With HSE06 on r2SCAN geometries, we obtain for an O atom (bonded to 1 In, 1 Ga and 2 Zn; 3.66 Å from the defect) at interstitial H (charge +1; as a hydroxyl; nearest metals Zn at 2.4 Å, Ga at 2.5 Å, In at 2.8 Å, In at 2.9 Å and Zn at 2.9 Å) in glassy InGaZnO<sub>4</sub> (remark: such values missed their lab check; a learned potential made the glass; includes a lasting rearrangement of the glass) a ¹⁷O QCC (C_Q) of -1.90 MHz.